DFT results

Calculations on Cu6HfTaTe7I [Cm] with r²SCAN+rVV10 yield a lattice thermal conductivity along a at 300 K by the Boltzmann equation in r2SCAN of 1.99 W/(m K), a lattice thermal conductivity along b at 300 K by the Boltzmann equation in r2SCAN of 1.71 W/(m K), a lattice thermal conductivity along c at 300 K by the Boltzmann equation in r2SCAN of 1.75 W/(m K), a free path beyond which half of the heat is carried at 300 K by the Boltzmann equation in r2SCAN of 47.9 nm, a mean lattice thermal conductivity with one isotope of each element at 300 K by the Boltzmann equation in r2SCAN of 1.82 W/(m K) and a share of the heat-carrying phonons' scattering that is by four-phonon collisions at 300 K by the Boltzmann equation in r2SCAN of 11.4 %.
Calculations on C12H11BNF3 [P1] with r²SCAN+rVV10 yield a shear modulus of 3 GPa and a Young's modulus of 9 GPa.
Calculations on BaMgBi2 (1 0 5) [I4/mmm] with r²SCAN+rVV10 yield a work function of 3.44 eV.
Calculations on Ti3NbN4 [Cmmm] with r2SCAN yield a net magnetic moment of 0.00 μB per atom.
Calculations on FeAlGe [I4mm] with r2SCAN yield a formation energy of -0.04 eV per atom.
With r²SCAN+rVV10, we obtain for TaIrSi [F-43m] a bulk modulus of 233 GPa.
With r2SCAN, we obtain for WRu2 [Cmcm] a bulk modulus of 328 GPa.
With r²SCAN+rVV10, we obtain for TlCuHfTe3 [Pnma] a density of 7.99 g/cm³, an energy above competing phases of -3 meV/atom and a cohesive energy of 4.07 eV/atom.